Simulation summary

Compound	Space group	Case	Functional	Shortest Rb–X distance (X in the first shell) [angstrom]	Maximum first-shell bond length around rubidium [angstrom]
RbO3Br	R3m, no. 160	+1% biaxial strain in the (0001) plane, other dimensions held	r²SCAN	3.074	3.171